Computed values

[HSE12s] tetragonal Nb₂In in I4/mmm, No. 139: average DOS within approximately ±0.4 eV of the Fermi level = 0.615 states/eV per atom
[DFT-PBEsol] orthorhombic Co₃NiSiGe in Pmn2₁, No. 31 (remark: without LO-TO splitting): highest-frequency Γ mode without LO–TO splitting = 399 cm-1
[DFT-r2SCAN] tetragonal Ta₃PdPt₂ in P4/mmm, No. 123: bulk modulus B0 = 250 GPa
[WC] monoclinic Ca₂Fe₂Ge₂N in C2/m, No. 12, (010) surface, 3.9 Å slab (remark: doubtful): workfunction = 3.4 eV
[DFT-r2SCAN] tetragonal Ba₂NbO₄ in I4/mmm, No. 139: average DOS within approximately ±0.2 eV of the Fermi level = 0.393 states/eV per atom
[DFT-r2SCAN] tetragonal TiCo₃ in I4/mmm, No. 139, (100) surface, 7.1 Å slab (remark: doubtful): magnetic moment = 0.8 μ_B/atom
[DFT-PBEsol] hexagonal CuCNS in P6₃mc, No. 186, point defect Pd_Cu, substituted fraction x = 1/8: ΔE_sub = 1.0 eV
[DFT-PBEsol] tetragonal CeSbTe in P4/nmm, No. 129, (100) surface, 8.6 Å slab: mean distance to the closest neighbouring atom = 3.046 Å, vertical distance between the film's topmost and bottommost nuclei = 6.848 Å, separation of the closest pair of atoms = 3.005 Å
[HISS+SOC] Ba2Nb2O7 in C2/m, (110) surface, 18.6 Å film: theoretical E_gap = 6.3 eV
[GAM] monoclinic La₂YAg in C2/m, No. 12, point defect Agᵢ (q = 0), 32-atom supercell, elemental reference states (remark: doubtful: it includes the strain energy of another functional's geometry): formation energy E_f = 1.3 eV
[DFT-PBEsol] monoclinic In₄AlP₃As₂ in Cm, No. 8, point defect Si_As, substituted fraction x = 1/6 (remark: doubtful): ΔE_sub = 1.6 eV
[DFT-r2SCAN] θ-Al2O3 in C2/m, H substituting for O (site 1 of 3), 4.17% H: net spin magnetisation per cell = 1 μB, maximum local spin moment = 0.086 μB
[rVV10] rhombohedral TiP₂S₆ in R3, No. 146: electron band mass = 1.70 m₀
[r2SCAN+rVV10] monoclinic Mn₂SnS₆ in C2/m, No. 12, freestanding sheet, number of layers: 1: theoretical E_gap = 0.9 eV
[DFT-HSE06] tetragonal BaIr₈P₄ in I4/m, No. 87, (110) surface, 22.0 Å slab: workfunction = 5.2 eV
[DFT-r2SCAN] monoclinic Ga₂AlP₃ in Cc, No. 9, (010) surface, 11.6 Å slab: conduction band minimum below the vacuum level = 4.2 eV